First-principles data

We ran HSE06 hybrid DFT on neutral germanium on the silicon site (site 1 of 6) in Ge1 Si5 [C2] (48-atom cell, Ge-rich) (remark: doubtful: it includes the strain energy of another functional's geometry) and found that its defect formation enthalpy ΔHf is 0.02 eV.
When a (0001) slab of In3 Ir2 [P3̄m1] (22.0 Å film) is calculated with r2SCAN meta-GGA, the E_surf is 1.11 J/m2.
When Ag2 S5 Sb2 Se1 [Cm] is calculated with HSE06 hybrid DFT (remark: doubtful: it includes the strain energy of another functional's geometry), the formation energy per atom is -0.06 eV per atom.
When Cr1 O6 Pd2 [C2/m] is calculated with HSE06 hybrid DFT, the net spin moment is 0.22 μB per atom.
When Cr3 Ir1 V4 [P4/mmm] is calculated with r2SCAN meta-GGA, the near-Fermi-level density of states (DOS, window half-width ≈ 0.4 eV) is 0.567 states/eV per atom.
When Al1 Ca1 Mg1 [P6̄2m] is calculated with DFT (PBEsol), the near-Fermi-level density of states (DOS, window half-width ≈ 0.4 eV) is 0.538 states/eV per atom.
We ran r2SCAN meta-GGA on a neutral cesium monovacancy (site 1 of 2) in Br1 Cl1 Cs2 F2 [I4mm] (30-atom cell, from the pure elements) and found that its defect formation enthalpy ΔHf is 5.65 eV.
We ran DFT-LDA on a neutral manganese monovacancy in F6 Mn2 Sn1 [P3̄1m] (27-atom cell, from the pure elements) (remark: doubtful: it includes the strain energy of another functional's geometry) and found that its defect formation enthalpy ΔHf is 2.36 eV.
We ran SevenNet-0 (machine-learned potential) on the (110) surface of Rh5Zn4Si [P4/mmm] (8.3 Å film) and found that its E_surf is 1.67 J/m2.
When a hafnium dopant on an indium site (site 2 of 2) in Ga5 In2 P7 [Cm] (1 in 4) is calculated with WC (remark: doubtful: it includes the strain energy of another functional's geometry), the substitutional energy is 0.18 eV.
We ran BEEF-vdW on Pt5 Rh4 Zn1 [P4/mmm] (remark: doubtful: it includes the strain energy of another functional's geometry) and found that its formation energy per atom is -0.07 eV per atom.
We ran DFT (PBEsol) on YHo2Cs3Se6 [C2/m] (remark: not the ground state; doubtful: a reported test of magnetic order or of stability may not show what is said of it) and found that its net spin moment is 0.67 μB per atom.
When the (11-20) surface of CaYTeSe [R3m] (4.2 Å film) is calculated with MVS, the near-Fermi-level density of states (DOS, window half-width ≈ 0.2 eV) is 0.895 states/eV per atom.
When N6 S2 Te1 Zr6 [P3̄1m] is calculated with DFT-LDA (remark: doubtful: it includes the strain energy of another functional's geometry), the formation energy per atom is -1.88 eV per atom.
When a (001) slab of Pd2 Te1 [I4/mmm] (4.1 Å film) is calculated with DFT (PBEsol), the work function is 4.31 eV.
When the (100) surface of Sc3Pd2 [P4/mbm] (7.3 Å film) is calculated with HSE06 hybrid DFT, the work function is 3.51 eV.
When an atomically thin sheet of Cr1 I1 Se1 [Pmmn] (1 layer) is calculated with HSEsol, the electron affinity is 5.15 eV.
When the (010) surface of TiMo3 [Cmmm] (4.5 Å film) is calculated with WC, the computed bandgap is 0.00 eV.
When a sheet of NiO2 [P63mc] (1 layer) is calculated with DFT-LDA, the E_vac − E_VBM is 8.35 eV.
We ran BEEF-vdW on the (10-10) surface of La4In3 [R-3] (8.4 Å film) and found that its near-Fermi-level density of states (DOS, window half-width ≈ 0.2 eV) is 1.113 states/eV per atom.
We ran v2-sregTM on Co1 Nd1 Si3 [I4mm] and found that its computed bandgap is 0.00 eV.
We ran DFT-LDA on B2 C2 Hf1 Sr1 [P3̄m1] and found that its near-Fermi-level density of states (DOS, window half-width ≈ 0.2 eV) is 0.159 states/eV per atom.
When a (010) slab of Cl2 Cs1 [C2/m] (9.4 Å film) is calculated with HSE03, the computed lowest direct band-gap energy E_dir is 2.728 eV.
When In1 Pd2 Sb1 [P2₁/c] is calculated with DFT (PBEsol), the volume per atom is 19.0 A^3/atom.